HSE06 ΔSCF on r2SCAN+rVV10 geometries predicts that a surface Zn atom (bonded to 3 O, and to C of the adsorbate; 1.0 Å below the adsorbate-free surface's top heavy atom) beside reacted InMe3 (split into C2H6In (on O) and CH3 (on Zn)) on hydroxylated wurtzite ZnO(0001), with 5.6 bridging OH per nm² (coverage 0.92 per nm²) (remark: its lab check passed, but had no case like this; the slab has an unscreened polarization field; the slab's own field lowers the top's lines by roughly 0.2 eV against the substrate's; other products may be lower) has a core-level Zn 2p3/2 binding-energy shift (relative to the substrate's own line) of -0.11 eV.
r2SCAN ΔSCF on r2SCAN+rVV10 geometries predicts that a Zn atom (in C2H5Zn; bonded to C, and to 2 O of the surface) of the adsorbed product of the step O-H* + ZnEt2 → O-ZnEt* + C2H6 on am-InGaZnO₄ with a surface OH concentration of 6.9 per nm² (θ = 0.86 nm⁻²) (remark: not checked against measurements; one small patch, and a learned potential made the glass; the surface is metastable, as it has a lower form; the product may have lower forms) has a core-level Zn 2p3/2 binding-energy shift (relative to Zn bonded to 2 C in gaseous ZnEt2) of -1.55 eV, an initial-state part of the Zn 2p3/2 shift (relative to Zn bonded to 2 C in gaseous ZnEt2) of -0.61 eV and a final-state (screening) part of the Zn 2p3/2 shift (relative to Zn bonded to 2 C in gaseous ZnEt2) of -0.94 eV.